Simulation summary

formula, case, method, remark, result
"amorphous mixed oxide of indium, gallium and zinc in the atomic proportions 2:1:2", "O atom (bonded to 1 In, 1 Ga and 2 Zn; 3.87 Å from the defect) at interstitial H (charge +1; as a hydroxyl; nearest metals Zn at 2.5 Å, Ga at 2.5 Å, Zn at 2.5 Å, In at 2.7 Å and In at 2.7 Å)", LAK on r2SCAN geometries, such values missed their lab check; a learned potential made the glass; includes a lasting rearrangement of the glass, nuclear quadrupole coupling constant C_Q of ¹⁷O 2.41 MHz
a-Ga-Zn-O (cation ratio Ga:Zn = 1:1), "O atom (bonded to 1 Ga and 3 Zn; 3.88 Å from the defect) at interstitial H (charge -1; as H on metal; nearest metals Zn at 1.7 Å, Zn at 1.7 Å, Ga at 2.6 Å, Ga at 3.0 Å and Zn at 3.4 Å)", r2SCAN, such values missed their lab check; a learned potential made the glass; the structure isn't a minimum in HSE06; usually not the lowest form at this charge, nuclear quadrupole coupling constant C_Q of ¹⁷O -3.51 MHz; η_Q 0.41
a-In-Zn-O (cation ratio In:Zn = 5:1), "O atom (bonded to 4 In; 3.08 Å from the defect) at an O vacancy holding two H (charge 0; as two H on metals; the missing O was bonded to 2 In and 1 Zn; nearest metals Zn at 2.0 Å, In at 2.2 Å, In at 2.5 Å, Zn at 2.7 Å and In at 3.5 Å)", HSE06 on r2SCAN geometries, such values missed their lab check; a learned potential made the glass; includes a lasting rearrangement of the glass, nuclear quadrupole coupling constant C_Q of ¹⁷O -2.01 MHz
a-In-Ga-O (cation ratio In:Ga = 1:1), "O atom (bonded to 2 In and 1 Ga; to 2 In and 2 Ga without the defect; 1.82 Å from the defect) at an O vacancy with one H 3.0 Å away (charge +1; as H on metal; the missing O was bonded to 2 In and 2 Ga; the metals nearest to the vacant site are In at 2.2 Å, Ga at 2.4 Å, Ga at 2.4 Å, In at 2.8 Å and Ga at 3.4 Å)", HSE06 on r2SCAN geometries, such values missed their lab check; a learned potential made the glass, nuclear quadrupole coupling constant C_Q of ¹⁷O 5.83 MHz
"amorphous mixed oxide of indium, gallium and zinc in the atomic proportions 3:2:1", "O atom (bonded to 3 In, 1 Ga and 1 Zn at 2.07 to 2.43 Å), defect-free, melt-quenched sample 5", r2SCAN with semicore states, such values missed their lab check; a learned potential made the glass, nuclear quadrupole coupling constant C_Q of ¹⁷O 1.42 MHz
amorphous Ga-Zn oxide (Ga:Zn = 5:1), "O atom (bonded to 3 Ga; 3.47 Å from the defect) at an O vacancy holding one H (charge +1; as H on metal; the missing O was bonded to 3 Ga; nearest metals Ga at 1.7 Å, Ga at 2.7 Å, Ga at 2.8 Å, Ga at 3.1 Å and Ga at 3.4 Å)", HSE06 on r2SCAN geometries, such values missed their lab check; a learned potential made the glass, nuclear quadrupole coupling constant C_Q of ¹⁷O 4.99 MHz
a-In-Zn-O (cation ratio In:Zn = 2:1), "O atom (bonded to 3 In at 2.04 to 2.11 Å), defect-free, melt-quenched sample 8", LAK on r2SCAN geometries, such values missed their lab check; a learned potential made the glass, nuclear quadrupole coupling constant C_Q of ¹⁷O 4.05 MHz
a-In-Zn-O (cation ratio In:Zn = 1:2), "O atom (bonded to 1 In and 3 Zn; 3.24 Å from the defect) at interstitial H (charge -1; as H on metal; nearest metals Zn at 1.8 Å, In at 2.0 Å, Zn at 2.8 Å, Zn at 3.0 Å and In at 3.0 Å)", r2SCAN, such values missed their lab check; a learned potential made the glass; usually not the lowest form at this charge, nuclear quadrupole coupling constant C_Q of ¹⁷O -1.77 MHz; η_Q 0.29